First-principles data

HfO2 (P42/nmc, No. 137) (+1.5% [001]/[110] shear strain) was studied in GGA-PBEsol, where its total energy per atom referenced to zero strain equals 0.164 meV per atom and its shear stress τ equals 0.552 GPa.
Within r²SCAN+rVV10, Zr2Fe2Cu (C2/c) is found to have a near-Fermi-level density of states (DOS, window half-width ≈ 0.2 eV) of 0.955 states/eV per atom.